CsKPtF6 (No. 216), +3% uniaxial strain along [111], other dimensions held | DFT-PBE | E_strained − E_unstrained: 0.149 meV atom⁻¹ | uniaxial normal stress (compression negative): 0.081 GPa
Ba3HfSn2O9 (No. 123), -2% biaxial strain in the (001) plane | PET-OMat-S (machine-learned potential) | E_strained − E_unstrained: 11.74 meV atom⁻¹ | avg. in-plane stress (+ = tension): -6.633 GPa